Formula	Symmetry	System	Functional	Remark	Electron effective mass [m₀]	measured
monoclinic CuAlW2O8	P2	-	PBEsol	doubtful	2.21	-
tetragonal Cs2NiO2	I4/mmm	(001) biaxial strain, ε∥ = -2.4%, ε⊥ = 0	PBEsol	-	3.63	-
orthorhombic Ti2N2O	Cmc21	-	PBEsol	-	0.91	-
rhombohedral barium titanate	-	ε_[0001] = -3%, uniaxial	PBEsol	doubtful: the result may have an error that comes from the set-up or the analysis	1.34	unstrained BaTiO3 (phase not stated): electron mass 10 m_e (smallest effective mass, slightly oxygen-deficient)
monoclinic Pb6SeS5	C2/m	-1.5% equibiaxial strain in (010)	GLLB-SC	doubtful	0.19	-
monoclinic SnGe2O6	C2	(001) biaxial strain, ε∥ = +2.4%, ε⊥ = 0	TPSS	-	0.44	-
trigonal Mg2ZnO3	P-3m1	ε_[0001] = +2%, uniaxial	revPBE+D3(BJ)	-	0.31	-
HfSSe	P3m1	+3% biaxial strain in the (0001) plane	PBE+D3(BJ)	-	0.61	-
trigonal Al6PAs2Sb3	P3m1	+0.75% equibiaxial strain in (0001)	PBEsol	-	0.23	-
PbFCl-type lanthanum oxychloride	-	-	PW91	-	0.92	-
monoclinic In3GaTeSe3	Pm	-1.5% equibiaxial strain in (001)	r²SCAN+D3(BJ)	-	0.14	-
rhombohedral ordered In0.5Ga0.5S	R3m	-	vdW-DF-cx	-	0.15	-